compound	symmetry	system	functional	remark	result
MnP-type NiSi	-	diffusion of nickel-site molybdenum via nickel vacancies, path: the lowest for long-range travel along one line	r2SCAN meta-GGA	not checked against measurements	migration barrier 2.38 eV
reaction CpH* → (Cp)* + H* on Ru/Si-terminated CsCl-type RuSi(110)	-	-	RPBE//rev-vdW-DF2	-	activation barrier from the adsorbed reactant 1.00 eV; energy of the transition state relative to the gas-phase reactant 0.90 eV
HfO2	P21/c	baddeleyite structure, axes a < b < c, β = 100°, in hydrostatic tension	DFT (PBEsol)	not checked against measurements; the functionals may not fail in the same way; the crystal gives way abruptly	ideal hydrostatic tensile strength (first peak of the true stress) 14.4 GPa; engineering mean linear strain at the peak stress 3 %
gaseous MoSCl3	-	name: trichlorosulfidomolybdenum	CCSD(T)//ωB97X-D3(BJ)	not checked against measurements	vertical ionization energy 8.29 eV; adiabatic ionization energy 8.16 eV; vertical electron affinity 2.65 eV; adiabatic electron affinity 3.08 eV; anion vertical detachment energy 3.24 eV
Si2W	I4/mmm	unsupported Ø 1.26 nm nanowire with [110] axial orientation, made, 42 atoms per repeat, as W14Si28, 300 K, current along the wire	RPBE on rescaled r2SCAN geometries	not checked against measurements; functionals differ widely on its moments; its moments gain little, and may vanish with more k-points; the k-mesh may miscount a channel	ballistic conductance 2.76 G₀; ballistic conductance per cross-sectional area 0.169 ×10¹⁵ S/m²; ratio to the bulk's ballistic conductance per area 1.27; ratio to the bulk's conductivity (at the same constant relaxation time) 0.243; share of the ballistic conductance in the majority spin channel 58 %
amorphous Si2N2O network	-	reaction Si-N + H2 → Si-H + H-N of one molecule with one Si-N bond, at one 1.77 Å bond picked for a low transition state, with the attacked Si bonded to 4 N, and the leaving N to 3 Si at angles of 120° and 132° to the bond, at the transition state	r2SCAN+rVV10	a learned potential made the glass; other bonds change too; the highest of 2 saddles	distance from the attacked Si to the leaving N 1.97 Å; distance from the attacked Si to the molecule's attacking H 2.10 Å; distance from the molecule's attacking H to the transferred H 1.68 Å; distance from the leaving N to the transferred H 1.03 Å
the (221)[1-10] symmetric tilt grain boundary in rutile SnO2	-	-	r2SCAN meta-GGA	-	radius of the largest interstitial hole, to the nearest nucleus 2.37 Å
amorphous InGaZnO4 (cooled at 3 K/ps)	-	O atom (bonded to 1 In, 1 Ga and 1 Zn; to 2 In and 1 Zn without the defect; 1.87 Å from the defect) at interstitial H (charge -1; as a hydroxyl; nearest metals Zn at 2.3 Å, Zn at 2.6 Å, Zn at 2.6 Å, In at 2.7 Å and Zn at 2.9 Å)	r2SCAN meta-GGA	not checked against measurements; a learned potential made the glass; metals trap two of the electrons, and in HSE06 such forms are almost never as stable as charge +1; includes a lasting rearrangement of the glass; without the cell's charged background, about 0.2 eV higher per unit of positive charge; with the core hole its sign may differ	initial-state O 1s binding-energy shift (relative to its element's mean in the defect-free film) -0.20 eV; initial-state O 1s binding-energy shift (relative to the same atom without the defect) 0.29 eV